First-principles data

According to r2SCAN+rVV10, the (111) surface plane of HgCs$_2$Te [Fm$\bar{3}$m, cubic] has an ionisation energy of 3.4 eV. According to r2SCAN+rVV10, the (102) surface plane of GaMg$_2$AgS$_4$ [I$\bar{4}$2m, tetragonal] has an ionisation energy of 5.9 eV. At the r2SCAN+rVV10 level, the (0001) surface plane of CdI2-type PtSe$_2$ shows an ionisation energy of 5.2 eV. According to r2SCAN+rVV10, the (001) surface plane of Mg$_2$NF [I4$_1$/amd, tetragonal] has an ionisation energy of 4.3 eV. According to r²SCAN, the (10-14) surface of LuAl(BO3)2 [R-3] has an ionisation energy of 7.0 eV. According to r2SCAN+D4, the (0001) surface of SbSiTe3 [R-3] has an ionisation energy of 5.0 eV. According to r²SCAN, the (010) surface plane of ZnCu$_2$SiSe$_2$S$_2$ [Pc, monoclinic] has an ionisation energy of 5.2 eV. At the r²SCAN level, the (110) surface plane of Pt$_2$Y$_2$O$_7$ [Fd$\bar{3}$m, cubic] shows an ionisation energy of 4.3 eV. According to r²SCAN, the (100) surface of Na2GeSe3 [P21/c] has an ionisation energy of 4.8 eV. At the r²SCAN level, the (210) surface plane of Rh2O3(II)-type Ga$_2$O$_3$ shows an ionisation energy of 7.7 eV. According to r2SCAN+rVV10, the (100) surface of Dy2TeSe2 [Pnma] (remark: 4f levels left out) has an ionisation energy of 5.6 eV. According to r2SCAN+rVV10, the (0001) surface plane of InSiSe$_3$ [R$\bar{3}$, rhombohedral] has an ionisation energy of 6.2 eV. According to r2SCAN+U, the (110) surface of inverse trirutile Cr2WO6 [P42/mnm] has an ionisation energy of 6.8 eV. At the r2SCAN+rVV10 level, the (100) surface of MgAl2S4 [Pnma] shows an ionisation energy of 6.7 eV. According to r2SCAN+rVV10, the (100) surface plane of Mg$_3$Te$_2$Se [Cmc2$_1$, orthorhombic] has an ionisation energy of 6.3 eV. At the r²SCAN level, the ($\bar{1}$11) surface plane of AuCdO$_2$ [P$\bar{1}$, triclinic] shows an ionisation energy of 5.9 eV.